Computed values

rev-vdW-DF2 run on elementary step Al(CH3CH(CH3)O)(C2H5)* → CH3CH(CH3)O* + Al(C2H5)* on Al3Ti(110) with Al termination (remark: the saddle has no imaginary mode on a rigid slab) finished: Al-O distance in the transition state (breaking bond) = 3.17 Å, net Bader charge on the adsorbate in the transition state = -1.24 e, zero-point correction to the forward barrier = -0.02 eV
rev-vdW-DF2 run on step Al(acac)_ad → Al_ad + acac_ad on the Ni(111) slab, acac: acetylacetonate finished: Al-O distance in the transition state (breaking bond) = 2.70 Å, magnitude of the transition state's imaginary frequency (rigid slab) = 102 cm-1, net Bader charge on the adsorbate in the transition state = -0.08 e, zero-point correction to the forward barrier = -0.10 eV
rev-vdW-DF2 run on reaction Al(acac)Cl2* → AlCl2* + acac* on Al-terminated θ-CuAl2(001), acac: acetylacetonate (remark: DFT didn't follow the whole path) finished: Al-O distance in the transition state (breaking bond) = 1.79 Å, magnitude of the transition state's imaginary frequency (rigid slab) = 79 cm-1, net Bader charge on the adsorbate in the transition state = -2.39 e, zero-point correction to the forward barrier = -0.03 eV